Simulation summary

According to r2SCAN, Li₁₀Ca₉La₆Mg₄Au₁₆Te₁₅ in P4/mmm has a modulus of rigidity of 25 GPa and a Young's modulus of 65 GPa. At the r2SCAN level, Cs₄NiPdSbP₃ in P2₁/m shows a mean atomic volume of 33.2 Å3/atom. According to r2SCAN, SiPCl in P3m1 has a mass per unit volume of 2.21 g cm⁻³, a formation energy with respect to competing phases of 16 meV/atom and a cohesive energy of the solid of 3.80 eV atom⁻¹. At the r2SCAN level, V₂Cr₂SiB₆ in Cmmm shows a calculated E_gap of 0.00 eV. At the r²SCAN+rVV10 level, a (001) slab of GeAs₂Te₄ in Cm shows a surface energy per unit area of 0.18 J/m^2. At the r²SCAN+U level, FeVF₄ in Cmmm shows a modulus of rigidity of 33 GPa and a Young's modulus of 90 GPa. According to r²SCAN+U+rVV10, CuCl₃ in P-1 has a magnetization M of 0.00 μ_B/atom. At the r2SCAN level, Sr₂HfO₄ in Pbam shows a compression modulus of 122 GPa. According to r²SCAN+rVV10, Sc₃TiRh₄AsTe₃ in Pm has a ΔHf of -0.95 eV atom⁻¹. According to Boltzmann equation in the hybrid HSE06, Cs₂MoSiN₄ in F-43m (temperature: 300) has a HSE06-BTE ⟨κl⟩ at 300 K of 7.17 W m-1 K-1, a LTC in the most thermally resistive direction at 300 K from the phonon Boltzmann equation at the HSE06 level of 7.17 W m-1 K-1, a κL anisotropy (max/min) at 300 K from the HSE06 phonon BTE of 1.00 and a mean relative phonon linewidth at 300 K (BTE, HSE06) of 1.71 %. At the AMSET without the carriers' screening of phonons (r²SCAN's bands fitted to HSE06's, with spin-orbit coupling) level, AgInTe₂ in Pna2₁ (temperature: 900, bands: hse06, carriers: holes, doping: 19) shows a Seebeck coefficient calculated with AMSET at 900 K and a hole concentration of 10¹⁹ cm⁻³ of 415 μV/K, an AMSET-calculated p-type power factor maximized over carrier concentration at 900 K of 14.1 μW/(cm K²), a peak thermoelectric power factor (PF) for holes along the most favorable axis calculated with AMSET at 900 K of 15.5 μW/(cm K²), a p-type power factor anisotropy at 900 K (AMSET, best-axis peak over worst-axis value at the same doping) of 1.2 and a p-type zT_max at 900 K for an assumed κ_lat of 0.84. At the r²SCAN+rVV10 level, NaLiTe6 in P3m1 shows a calculated E_gap of 0.00 eV. At the r2SCAN level, CoNi₂Si₆ in Immm (spin-orbit: if heavy) shows a lowest principal value of ρe-ph at 300 K from r2SCAN with any correction for spin-orbit interaction of 5.82 uOhm cm, a resistivity anisotropy ρ_max/ρ_min (r2SCAN, with any spin-orbit correction) of 1.02, a phonon-limited resistivity at 77 K from the Ziman formula (r2SCAN, including any spin-orbit correction) of 0.49 uOhm cm, a d ln ρe-ph/dT at T = 300 K (r2SCAN, SOC-corrected where applicable) of 0.427 % per K, a τ_Drude (300 K, r2SCAN, SOC-corrected where applicable) of 29.3 fs and a Drude plasma frequency from r2SCAN, SOC-corrected where applicable of 5.32 eV. At the r2SCAN level, BaMg(TeO₃)₂ in Pnma shows a r2SCAN-calculated ε_inf of 3.12. According to HSE06, LiSbO₃ in R3c has a calculated E_gap of 3.78 eV. At the PBEsol level, BeAl₃ in Pm-3m shows a modulus of rigidity of 38 GPa and a Young's modulus of 100 GPa.